Simulation summary

Within DFT (r2SCAN), the potassium sodium aluminum silicide KNaAl2Si2 (P4mm) is found to have a volume of 23 Å³/atom.